First-principles data

| crystal | space group | method | E_form [eV/atom] |
|---|---|---|---|
| Mn1 O4 V1 | Cmcm | r²SCAN+U+rVV10 | -2.16 |